Computed values

Calculations on the (111) surface of Ba2MgH6 (Fm-3m) (4.6 Å film) with rev-vdW-DF2 yield an ionization energy of 4.13 eV.
Calculations on a (001) surface slab of Fe₃Co₄ (about 10 Å thick ({100} on the underlying cubic axes), with Mn for the outermost Co) with LDA yield an electronic density of states near the Fermi level (within about 0.2 eV) of 0.844 states/eV per atom, a spin polarisation near the Fermi level of -28.40 % and a highest spin moment of any atom of 3.529 μB.